{"compound": "monoclinic Ta6S (10-1)", "method": "DFT (r2SCAN)", "vacuum work function [eV]": 3.82}
{"compound": "tetragonal Sc3Ag2Zn2 (112)", "space_group": "#139", "method": "DFT (r2SCAN)", "vacuum work function [eV]": 3.63}
{"compound": "orthorhombic Ce2Ni4Al3 (111)", "space_group": "#64", "system": "ISPIN = 1", "method": "DFT (r2SCAN)", "vacuum work function [eV]": 2.91}
{"compound": "LiMgPtAl", "space_group": "F-43m", "system": "(110) surface", "method": "DFT (r2SCAN)", "vacuum work function [eV]": 4.09}
{"compound": "orthorhombic Rh4GeB (100)", "space_group": "#62", "method": "DFT (r2SCAN)", "vacuum work function [eV]": 5.01}
{"compound": "Ag3PbZn2O6", "space_group": "C2/m", "system": "(33-1) surface", "method": "DFT (r2SCAN)", "vacuum work function [eV]": 5.59}
{"compound": "orthorhombic Ta2NiRhBe2 (111)", "space_group": "#63", "system": "ISPIN = 1", "method": "DFT (r2SCAN)", "vacuum work function [eV]": 4.33}
{"compound": "orthorhombic RhAuAl2 (112)", "space_group": "#67", "method": "DFT (r2SCAN)", "vacuum work function [eV]": 4.70}
{"compound": "LiMg3IrPtGa2", "space_group": "P-4m2", "system": "(111) surface", "method": "r2SCAN+rVV10", "vacuum work function [eV]": 3.58}
{"compound": "triclinic Pd4Sb (010)", "space_group": "#2", "method": "DFT (r2SCAN)", "vacuum work function [eV]": 4.84}
{"compound": "Y2C2Te", "space_group": "Pnma", "system": "(021) surface", "method": "r2SCAN+rVV10", "vacuum work function [eV]": 2.90}
{"compound": "orthorhombic GeRuO4 (100)", "space_group": "#65", "method": "DFT (r2SCAN)", "vacuum work function [eV]": 5.79}
{"compound": "hexagonal Zr2Pb (0001)", "space_group": "#194", "method": "DFT (r2SCAN)", "vacuum work function [eV]": 3.32}
{"compound": "orthorhombic Ni2ZnGe3 (101)", "space_group": "#20", "system": "ISPIN = 1", "method": "DFT (r2SCAN)", "vacuum work function [eV]": 4.73}
{"compound": "orthorhombic BaAl3 (131)", "space_group": "#63", "method": "DFT (r2SCAN)", "vacuum work function [eV]": 3.45}
{"compound": "orthorhombic Tc2P (013)", "space_group": "#62", "method": "DFT (r2SCAN)", "vacuum work function [eV]": 4.63}
{"compound": "orthorhombic HfZn (130)", "space_group": "#63", "method": "DFT (PBEsol)", "vacuum work function [eV]": 4.26}
{"compound": "PtSi2", "space_group": "Fm-3m", "system": "(110) surface", "method": "DFT (r2SCAN)", "vacuum work function [eV]": 4.76}
{"compound": "hexagonal Ac5Ge3 (0001)", "space_group": "#193", "method": "r2SCAN+rVV10", "vacuum work function [eV]": 2.29}
{"compound": "Re2Si3", "space_group": "I4/mmm", "system": "(112) surface", "method": "DFT (r2SCAN)", "vacuum work function [eV]": 5.08}
{"compound": "Hf4SbN4Te", "space_group": "P-3m1", "system": "(0001) surface", "method": "DFT (r2SCAN)", "vacuum work function [eV]": 5.02}
{"compound": "orthorhombic Sc2NiGe6 (111)", "space_group": "#64", "system": "ISPIN = 1", "method": "r2SCAN+rVV10", "vacuum work function [eV]": 4.29}
{"compound": "Ti3Si2", "space_group": "P4/mbm", "system": "(211) surface", "method": "DFT (r2SCAN)", "vacuum work function [eV]": 4.02}
{"compound": "orthorhombic AgCu3O4 (201)", "space_group": "#47", "method": "DFT (r2SCAN)", "vacuum work function [eV]": 5.39}
{"compound": "tetragonal Co5SiB2 (102)", "space_group": "#140", "method": "DFT (r2SCAN)", "vacuum work function [eV]": 4.86}
{"compound": "monoclinic Zr3TaC4 (31-1)", "space_group": "#12", "method": "DFT (r2SCAN)", "vacuum work function [eV]": 3.57}
{"compound": "cubic Au3In7 (111)", "space_group": "#229", "method": "DFT (r2SCAN)", "vacuum work function [eV]": 4.01}
{"compound": "trigonal RhPd5 (01-13)", "space_group": "#164", "method": "DFT (r2SCAN)", "vacuum work function [eV]": 5.01}
{"compound": "Pd12Ag6Tl", "space_group": "R-3", "system": "(21-31) surface", "method": "DFT (r2SCAN)", "vacuum work function [eV]": 4.73}
{"compound": "WNiPt", "space_group": "Ama2", "system": "(100) surface, no spin", "method": "DFT (r2SCAN)", "vacuum work function [eV]": 5.24}
{"compound": "L12 HfAl3", "space_group": "Pm-3m", "system": "(111) surface", "method": "DFT (r2SCAN)", "vacuum work function [eV]": 4.40}
{"compound": "tetragonal MoPd (001)", "space_group": "#129", "method": "DFT (PBEsol)", "vacuum work function [eV]": 4.53}